Computed values

formula & space group & system & theory & result \\
\hline
InAgClBr & Amm2, no. 38 & [100] axis strained uniaxially by -1% & rev-vdW-DF2 & directionally averaged hole effective mass (harmonic mean) 0.794 m0 \\
ordered GaP$_{0.5}$As$_{0.5}$ & R3m, no. 160 & - & LDA & directionally averaged hole effective mass (harmonic mean) 0.146 m0; Voigt–Reuss–Hill shear modulus 50.64 GPa; modulus of elasticity (Hill average) 125.9 GPa; C11 158.0 GPa; C12 48.53 GPa \\